At the r2SCAN meta-GGA level, K<sub>2</sub>HgO<sub>2</sub> [I4/mmm] shows an electron effective mass of 1.04 m0.